First-principles data

N2ScY [#123], on the lattice of ScInN2; DFT (PBE) (remark: doubtful); C44 142.0 GPa; ν (Hill average) 0.224; v_L (polycrystal) 8.964 km s⁻¹; polycrystalline transverse sound velocity 5.345 km s⁻¹; Debye temperature from elastic constants 762.8 K
O6Pb2SnZr [#160]; SevenNet-l3i5 (machine-learned potential); C44 34.87 GPa
CaO6Sn2Zn [#146]; rigid-ion Morse (force field); C44 48.69 GPa; ν (Hill average) 0.296; v_L (polycrystal) 5.980 km s⁻¹; polycrystalline transverse sound velocity 3.220 km s⁻¹; Debye temperature from elastic constants 464.1 K
GeSi5 [#156]; PET-MAD-S 1.6 (machine-learned potential); C44 47.63 GPa
ordered TaW0.5Mo0.5P2 [#156]; SevenNet-l3i5 (machine-learned potential); C44 145.1 GPa
Bi6GaIn5 [#115]; PET-OMAD-S (machine-learned potential); C44 19.67 GPa
Co5Pd [R32]; SevenNet-0 (machine-learned potential); C44 50.71 GPa; ν (Hill average) 0.376; v_L (polycrystal) 5.064 km s⁻¹; polycrystalline transverse sound velocity 2.257 km s⁻¹; Debye temperature from elastic constants 333.2 K
Ga6O [#166]; MACE-MPA-0 (machine-learned potential); C44 16.93 GPa; ν (Hill average) 0.281; v_L (polycrystal) 3.777 km s⁻¹; polycrystalline transverse sound velocity 2.086 km s⁻¹; Debye temperature from elastic constants 249.9 K